Calculated properties

Task: estimate the RPBE//rev-vdW-DF2 result for the reaction Rh(MeCp)(chd)* → Rh(cyclo[CH2CHCHCHCHCH])(MeCp)* + H* on Rh(100) (chd: 1,3-cyclohexadiene) (remark: an adsorbed state has a lower form, perhaps behind a barrier; a lower path, on which other bonds change too, may exist; the reactant is unbound in this method, so this means little).
Answer: activation barrier from the adsorbed reactant 0.96 eV